Calculated properties

Formula  Symmetry  Case  Functional  Remark  Result
SnGe7Si4  P3m1  -  PET-MAD-S 1.6 (machine-learned potential)  -  C44 34.71 GPa; νH 0.248; empirical Vickers hardness estimate 6.252 GPa; longitudinal sound speed in the polycrystalline material 5.256 km/s; vt (polycrystal) 3.042 km/s; elastic Debye temperature θD 354.1 K
Ga4Sb3P  P-43m  -  PBEsol  without LO-TO splitting  maximum zone-center phonon frequency (no LO-TO splitting) 307 cm⁻¹
CNNb2W2  I-4m2  -  HSE06  -  computed energy gap 0.00 eV
Au5Ni  P4/mmm  -  HSE06  -  ΔHf 0.06 eV/atom
Mg4S3Te  P-43m  -  HSE06  -  computed energy gap 2.90 eV
Ba2HfO6Ta  Fm-3m  -  r2SCAN  -  mass density 8.614 g/cm^3; mean NN distance 2.218 Å; cell parameter a 8.257 Å; mean bond length between the Hf site and its 6 nearest neighbours 2.093 Å
Ag4MgTi  Cmmm  -  LDA  -  density of states within about 0.4 eV of the Fermi energy 0.511 states/eV per atom
MnTiF6  R-3  on the lattice of MnNiF6  HSE06  -  net spin moment 0.62 μB/atom